## low-density amorphous InGaZnO4 (5.53 g/cm³), O atom (bonded to 2 In, 1 Ga and 1 Zn; 3.81 Å from the defect) at an O vacancy holding one H (charge -1; as H on metal; the missing O was bonded to 3 In and 1 Ga; nearest metals Zn at 1.4 Å, In at 1.8 Å, In at 2.3 Å, Ga at 3.0 Å and Ga at 3.5 Å)
r2SCAN results
remark: such values missed their lab check; a learned potential made the glass; metals trap two of the electrons, and in HSE06 such forms are almost never as stable as charge +1; includes a lasting rearrangement of the glass
¹⁷O quadrupole coupling constant (C_Q): -1.87 MHz
quadrupolar asymmetry parameter ηQ: 0.17

## amorphous In-Zn oxide (In:Zn = 1:2), O atom (bonded to 1 In and 3 Zn; 3.42 Å from the defect) at an O vacancy holding two H (charge 0; as two H on metals; the missing O was bonded to 4 In; nearest metals In at 2.3 Å, In at 2.6 Å, In at 2.6 Å, In at 2.8 Å and Zn at 3.0 Å)
r2SCAN results
remark: such values missed their lab check; a learned potential made the glass
¹⁷O quadrupole coupling constant (C_Q): 1.76 MHz
quadrupolar asymmetry parameter ηQ: 0.59

## amorphous In-Ga-Zn-O (In:Ga:Zn = 1:4:1), O atom (bonded to 1 In and 2 Ga; 2.86 Å from the defect) at an O vacancy holding two H (charge +2; as one H on metal and a hydroxyl; the missing O was bonded to 1 In and 2 Ga; nearest metals Ga at 1.6 Å, Ga at 2.0 Å, In at 2.6 Å, Ga at 3.2 Å and Ga at 3.3 Å)
LAK on r2SCAN geometries results
remark: such values missed their lab check; a learned potential made the glass
¹⁷O quadrupole coupling constant (C_Q): 5.37 MHz

## amorphous In-Ga-Zn-O (In:Ga:Zn = 10:1:1), O atom (bonded to 4 In; 3.21 Å from the defect) at an O vacancy holding two H (charge +2; as one H on metal and a hydroxyl; the missing O was bonded to 4 In; nearest metals In at 2.1 Å, In at 2.2 Å, In at 2.3 Å, In at 2.3 Å and In at 3.4 Å)
r2SCAN results
remark: such values missed their lab check; a learned potential made the glass
¹⁷O quadrupole coupling constant (C_Q): 1.84 MHz
quadrupolar asymmetry parameter ηQ: 0.65

## amorphous In-Ga-Zn-O (In:Ga:Zn = 2:2:1), O atom (bonded to 2 In and 2 Ga at 1.99 to 2.31 Å), defect-free, melt-quenched sample 5
r2SCAN results
remark: such values missed their lab check; a learned potential made the glass
¹⁷O quadrupole coupling constant (C_Q): 1.94 MHz
quadrupolar asymmetry parameter ηQ: 0.39

## amorphous In-Ga-Zn-O (In:Ga:Zn = 1:3:2), O atom (bonded to 2 In and 1 Ga; 3.48 Å from the defect) at interstitial H (charge +1; as a hydroxyl; nearest metals Ga at 2.5 Å, Ga at 2.6 Å, In at 2.9 Å, In at 3.3 Å and Zn at 3.5 Å)
LAK on r2SCAN geometries results
remark: such values missed their lab check; a learned potential made the glass
¹⁷O quadrupole coupling constant (C_Q): 3.55 MHz

## amorphous In-Ga-Zn-O (In:Ga:Zn = 2:1:3), O atom (bonded to 2 In and 2 Zn at 1.98 to 2.16 Å), defect-free, melt-quenched sample 1
HSE06 on r2SCAN geometries results
remark: such values missed their lab check; a learned potential made the glass
¹⁷O quadrupole coupling constant (C_Q): 1.79 MHz

## amorphous Ga-Zn oxide (Ga:Zn = 1:1), O atom (bonded to 3 Ga; 3.17 Å from the defect) at interstitial H (charge -1; as a hydroxyl; nearest metals Ga at 2.4 Å, Zn at 2.4 Å, Ga at 2.7 Å, Ga at 2.8 Å and Ga at 2.8 Å)
HSE06 on r2SCAN geometries results
remark: such values missed their lab check; a learned potential made the glass; metals trap two of the electrons, and in HSE06 such forms are almost never as stable as charge +1; includes a lasting rearrangement of the glass
¹⁷O quadrupole coupling constant (C_Q): 5.30 MHz